First-principles data

With MS-B86bl, we obtain for CuAl2AsSe2 (I-4m2, No. 119) (in the CuAl2PSe2 lattice) a mean electron mass of 0.22 electron masses.

With DFT (PBEsol), we obtain for CsZn2I5 (C2, No. 5) a mean electron mass of 0.32 electron masses.

With MS-B86bl, we obtain for LiLuNiPb (F-43m, No. 216) ((001) biaxial strain, ε = +1.5%) (remark: doubtful: the gap is so narrow that the bands may be inverted) a mean electron mass of 0.62 electron masses.

Calculations on Cs2PbHgCl6 (Fm-3m, No. 225) with MS2 yield a mean electron mass of 0.29 electron masses.

Calculations on Cs2MgCdP2 (P-4m2, No. 115) with DFT (PBEsol) yield a mean electron mass of 0.27 electron masses.

With optB88-vdW, we obtain for YAgSSe (P21, No. 4) a mean electron mass of 0.39 electron masses.

With HSEsol, we obtain for Tl2CdGeS4 (I-42m, No. 121) a mean electron mass of 0.40 electron masses.

Calculations on dibarium silicate (Ba2SiO4) (P21/m, No. 11) ((100) biaxial strain, ε = -3.6%) with DFT (PBEsol) yield a mean electron mass of 0.95 electron masses.

Calculations on Mg2CuAlSe4 (I-42m, No. 121) with r2SCAN meta-GGA yield a mean electron mass of 0.18 electron masses.

Calculations on CdMnSe2 (R3m, No. 160) with r2SCAN meta-GGA (remark: not the ground state) yield a mean electron mass of 0.09 electron masses.

Calculations on LaLiCdAs2 (P3m1) (+1.5% biaxial strain in the (0001) plane, other dimensions held) with SCAN yield a mean electron mass of 0.20 electron masses.

With r2SCAN meta-GGA, we obtain for ZnGaAlS4 (I-4, No. 82) ((001) biaxial strain, ε = -1.2%) a mean electron mass of 0.29 electron masses.

With DFT (PBEsol), we obtain for indium sulphide (In2S3) (R-3c, No. 167) a mean electron mass of 0.07 electron masses.

With DFT-LDA, we obtain for ScNbO4 (Cmmm) (-1.6% uniaxial strain along [100]) a mean electron mass of 0.81 electron masses.

With rev-vdW-DF2, we obtain for CCl2F3I (Cmce, No. 64) (+2.4% [001] uniaxial strain) a mean electron mass of 2.96 electron masses.

Calculations on SrSb4O6Br2 (I4/mmm, No. 139) with r2SCAN meta-GGA yield a mean electron mass of 0.34 electron masses.